## orthorhombic dibarium silicate (Pnma), boron at the silicon position, sublattice concentration 1/4
AM05 results
total spin magnetic moment of the cell: 1 Bohr magnetons
highest spin moment of any atom: 0.511 Bohr magnetons